Calculated properties

rev-vdW-DF2//r2SCAN+rVV10 gives the reaction BH2* + H* → BH* + H2(g) (elimination from an adsorbed fragment; the group's H leaves with the other site's H) at two neighbouring atoms of a step's edge (Si-BH2 and Si-H) on stepped silicon (001)-(2×1) surface, nonrebonded SB edge structure, all other surface sites capped by H (4.73 nm² cell) (remark: not checked against measurements) a ΔE$_{rxn}$ (separated products, best site found) of 1.40 eV.

r2SCAN+rVV10//rev-vdW-DF2 gives adsorbed SiH$_3$Cl on Si-terminated TaSi$_2$(10-12) carrying 15.7 pre-adsorbed F per nm² (1.53 nm² cell) (remark: the same calculation in rev-vdW-DF2 missed its lab check on clean surfaces; the surface itself rearranges; the layer rearranges into a lower form than its reference; an adsorbed state may be short-lived; it may split as it lands; the layer has a lower arrangement that the search missed; the search may have missed a lower arrangement of the layer; may include a further rebuilding of the surface) a chemisorption or physisorption energy (negative if bound) of -0.40 eV.

rev-vdW-DF2//r2SCAN+rVV10 gives the ligand transfer F* + Zn(C2H5)2 → C2H5* + ZnF(C2H5), which hands C2H5 to a top Al atom (originally bonded to 5 F) on a-AlF$_3$ (1.39 nm² cell) (remark: not checked against measurements; one site of one small amorphous model) a binding energy of the reactant on the surface before reaction (negative if bound) of -0.72 eV, a reaction energy at infinite separation of both reactants and products of 0.61 eV, an energy of reaction from the isolated reactants to the adsorbed products, without desorption of 0.10 eV and a desorption energy of the product molecule of 0.51 eV.

PBE0-D3(BJ)/SMD//B3LYP-D4 predicts that the cleavage of the Y–O bond of the yttrium silicate cluster model Y(OH)$_2$(H$_2$O)-OSi(OH)$_3$ by HF$_2$⁻ in water (3 further explicit waters, etchant at 1 mol/L, a path on which the metal first binds the new group) (remark: this method missed its lab check; the metal has fewer neighbors than in many solids, so may react far more easily than its film; the metal may hold too few waters; ωB97M-V's barriers on metals are below measured ones; forms with a further bridge, which can be much lower, were left out) has an overall free-energy barrier ΔG‡ (25 °C, largest climb from the reactants or any earlier minimum) of 32.6 kJ mol⁻¹ and a log10 of the reaction rate per bond in 1/s from the Eyring equation at 25 °C with 1 M etchant of 7.1.

PBEsol ΔSCF on HSE06 geometries predicts that a Hf atom (bonded to 6 O at 2.07 to 2.37 Å; 2.5 Å from the defect's centre; 3.5 Å into the amorphous HfO2 from the interface) at an O vacancy (charge -2; spin moment 2 μB; 5.1 Å into the amorphous HfO2 from the interface) in a stack of amorphous HfO2 on amorphous Al2O3 (remark: atoms' shifts narrowly missed their lab check; one small model of the interface; includes a wider rearrangement of the stack; the frozen core made Hf's shifts 21% too large in test molecules) has an initial-state component of the Hf 4f CLS vs. the same atom in the defect-free cell of -0.88 eV and a core-hole screening contribution to the Hf 4f shift with respect to the same atom in the absence of the defect of -0.81 eV.

PBEsol on HSE06 geometries gives Pd on the Al site (Pd$_\text{Al}$) in wurtzite AlN (charge +2, spin 1/2, about Cs symmetry, nucleus: Pd with 4 N at 1.96 to 2.00 Å, part of the defect and with the most spin) a Voronoi spin population of the atom of 0.344 electrons.

binary-encounter-Bethe (BEB) theory on G0W0 levels//ωB97X-D3(BJ) gives gaseous Te(SiH3)2 (name: bis(silyl)tellurium) (remark: not checked against measurements) a rate coefficient for ionization by electron impact (Maxwell–Boltzmann distribution, k_BT_e = 2 eV) of 8.5e-16 m³/s, a rate coefficient for ionization by electron impact (Maxwell–Boltzmann distribution, k_BT_e = 3 eV) of 5.7e-15 m³/s, a rate coefficient for ionization by electron impact (Maxwell–Boltzmann distribution, k_BT_e = 5 eV) of 3.1e-14 m³/s and a rate coefficient for ionization by electron impact (Maxwell–Boltzmann distribution, k_BT_e = 10 eV) of 1.3e-13 m³/s.

PBEsol predicts that the band of the symmetric Ru-C stretch of C bonded to O and Ru (mixed with the skeletal bend at C bonded to O and Ru; one mode per cell) at the reacting site after the step Ru(chd)(CO)3 → Ru(chd)(CO)2* + CO (chd = 1,3-cyclohexadiene) on hydroxylated α-Al$_2$O$_3$(0001) surface with 15.3 bridging OH groups per nm² (1.4 nm² cell) (remark: not checked against measurements; the product may have lower forms) has an I$_{IR}$ per cell (E ⊥ surface) of 3.3 km/mol.